{"compound": "a single W adatom on Al(111) with Ti in a quarter of its top layer", "method": "r2SCAN+rVV10", "remark": "the added element's arrangement is assumed", "distance to the closest Ti atom at the energetically most favorable site [angstrom]": 2.27, "height above the topmost atom of the clean surface at the most stable adsorption site [angstrom]": 1.61, "adatom local spin magnetic moment, magnitude, by Hirshfeld analysis at the energetically most favourable site [Bohr magnetons]": 0.00}